Computed values

| crystal | symmetry | system | functional | result |
|---|---|---|---|---|
| BiAs | Pnma | ISPIN = 1 | r2SCAN+rVV10 | volume 27.4 Å³/atom |
| B₅C₂ | Aea2 | - | DFT-r2SCAN | theoretical density 2.63 g/cm^3; formation energy with respect to competing phases 3 meV/atom; cohesive energy per atom 6.71 eV atom⁻¹ |